Simulation summary

RPBE at r2SCAN's lattice predicts that substitutional Al on the Y site complexed with an O self-interstitial in cubic O3Y2 in Ia-3, no. 206 (defect charge -2, C1 point symmetry) has a mean separation of the defect's aluminum atom from 3 neighbouring oxygen atoms of 1.792 Å and a length of the shortest O–Al bond at the defect center of 1.766 Å.